Simulation summary

[DFT (PBEsol)] CaGa (space group #63), Sn atom occupying a Ga lattice site (Sn_{Ga}), 12.5% Sn doping: density of states within about 0.4 eV of the Fermi level = 0.554 states/eV per atom
[DFT (r2SCAN)] TiAg3 (space group #221), Hf atom occupying a Ti lattice site (Hf_{Ti}), 25% Hf doping: density of states within about 0.4 eV of the Fermi level = 0.793 states/eV per atom, spin polarisation near the Fermi level = 22.08 %, net spin moment of the cell = 6.344 μB, largest spin moment on one atom = 1.533 μB